Simulation summary

TeSe (110) (P4/mmm), 14.3 Å film
functional: PBEsol
surface energy σ: 0.2 J/m^2

marcasite FeS₂ (010) (Pnnm), 13.5 Å film
functional: PBEsol
remark: doubtful: it includes the strain energy of another functional's geometry
surface energy σ: 1.5 J/m^2

AlZnScO₄ (11-20) (R3m), 4.8 Å film
functional: r²SCAN
surface energy σ: 1.5 J/m^2

Co₂WHfSi₂ (010) (Pmc2₁), 7.1 Å film
functional: PBE
surface energy σ: 2.7 J/m^2

GaLiSe₂ (11-20) (R3m), 4.1 Å film
functional: LDA
remark: doubtful: it includes the strain energy of another functional's geometry
surface energy σ: 0.3 J/m^2

SnInAg (010) (Cm), 6.4 Å film
functional: PBE
surface energy σ: 0.4 J/m^2

Al₃CuCo (11-20) (P3m1), 4.0 Å film
functional: MACE-MPA-0 (machine-learned potential)
surface energy σ: 1.4 J/m^2

Ag (111), 12.0 Å film
functional: LDA
remark: doubtful: it includes the strain energy of another functional's geometry
surface energy σ: 1.2 J/m^2
observed: Ag (Fm-3m): mean surface energy = 1.1 J/m² (at the melting point)